When La2IrGa3 in Cm, No. 8 is calculated with r²SCAN, the orbital-resolved DOS at EF for La 5d (eV⁻¹ per La atom) is 0.71, the orbital-resolved DOS at EF for La 4f (eV⁻¹ per La atom) is 0.091, the orbital-resolved DOS at EF for Ir 5d (eV⁻¹ per Ir atom) is 0.38, the orbital-resolved DOS at EF for Ga 4s (eV⁻¹ per Ga atom) is 0.052 and the orbital-resolved DOS at EF for Ga 4p (eV⁻¹ per Ga atom) is 0.37.

We ran r2SCAN+rVV10 on K3Hg2Cl7 in I4/mmm, No. 139 and found that its mean Bader charge on potassium atoms is 0.89 e, its mean Bader charge on mercury atoms is 0.94 e and its mean Bader charge on chlorine atoms is -0.65 e.

When In2NbCl4F2 in C2/m, No. 12 is calculated with r2SCAN+rVV10, the mean Bader charge on indium atoms is 0.85 e, the mean Bader charge on niobium atoms is 2.40 e, the mean Bader charge on chlorine atoms is -0.68 e and the mean Bader charge on fluorine atoms is -0.70 e.

When the 121Sb Mössbauer spectrum of La3Cu4Sb4O2 in I4/mmm is calculated with r²SCAN, the mean isomer shift δ with respect to InSb is 0.84 mm/s.

We ran r²SCAN on Ti8FeGa2 in Immm, No. 71 and found that its plasma frequency ωp is 1.91 eV, its rms electron group velocity at EF is 1.94 ×10⁵ m/s, its electrical resistivity times electron MFP is 28.4 ×10⁻¹⁶ Ω m², its min. plasma freq. is 1.20 eV, its plasma frequency along the direction where it is highest is 2.42 eV and its ρλ along the most favorable axis is 18.8 ×10⁻¹⁶ Ω m².

When NaHgAuS2 in Pccm, No. 49 is calculated with r2SCAN+rVV10, the calculated Eg^dir is 2.13 eV and the calculated SOC-corrected band gap is 1.83 eV.

We ran r²SCAN on Na2NpF6 in C2, No. 5 and found that its shortest Np–F distance is 2.19 Å and its shortest Na–F distance is 2.26 Å.

We ran r²SCAN on CsAu(IO3)4 in C2, No. 5 and found that its bulk elastic modulus is 19 GPa.